1. AcO<sub>3</sub>Tl [P2<sub>1</sub>/m]: DFT (r2SCAN) bulk modulus 88 GPa
2. Li<sub>2</sub>O<sub>3</sub>Ti [Imm2]: r2SCAN+U total magnetic moment per atom 0.00 μB/atom